DFT results

Calculations on Al4SnSe7 in Pmn2_1, orthorhombic with r²SCAN+rVV10 yield an energy separation ΔE to the next valence band of 0.00 eV.
With r²SCAN+rVV10, we obtain for C2H3Cd2N3O5S in C2/c an energy separation ΔE to the next valence band of 0.00 eV.
Calculations on NaGaSn2F8 in P-1, triclinic with r2SCAN meta-GGA yield an energy separation ΔE to the next valence band of 1.22 eV.
With r²SCAN+rVV10, we obtain for AgBi5Se8 in F-43m an energy separation ΔE to the next valence band of 0.06 eV.
Calculations on Rb4RhSbCl12 in P4/mmm, tetragonal with r²SCAN+rVV10 yield an energy separation ΔE to the next valence band of 0.11 eV.
With r2SCAN meta-GGA, we obtain for Li6Y(BO3)3 in P21/c an energy separation ΔE to the next valence band of 0.03 eV.
Calculations on Tl2CS3 in C2/c with r²SCAN+rVV10 yield an energy separation ΔE to the next valence band of 0.00 eV.
With r²SCAN+rVV10, we obtain for KLiTe in P4/nmm, tetragonal an energy separation ΔE to the next valence band of 0.00 eV.
With r²SCAN+rVV10, we obtain for Cs5TaO4F2 in Amm2, orthorhombic an energy separation ΔE to the next valence band of 0.01 eV.
With r²SCAN+rVV10, we obtain for Sr2GaSiP in P21/m an energy separation ΔE to the next valence band of 0.47 eV.
Calculations on C2H18N8O8P2 in P-1, triclinic with r²SCAN+rVV10 yield an energy separation ΔE to the next valence band of 0.37 eV.
Calculations on Rb3Tb3ZrS8 in R-3m, rhombohedral with r²SCAN+rVV10 yield an energy separation ΔE to the next valence band of 0.00 eV.
With r2SCAN meta-GGA, we obtain for NaLa2(CO3)3F in P-6m2, hexagonal an energy separation ΔE to the next valence band of 1.09 eV.
With r²SCAN+rVV10, we obtain for BaMg5Bi4 in P-3m1, trigonal an energy separation ΔE to the next valence band of 0.05 eV.
With r2SCAN meta-GGA, we obtain for Li4Be3(PO4)3Br sodalite an energy separation ΔE to the next valence band of 0.00 eV.
With r²SCAN+rVV10, we obtain for Sb2TeS2 in R-3m, rhombohedral an energy separation ΔE to the next valence band of 0.27 eV.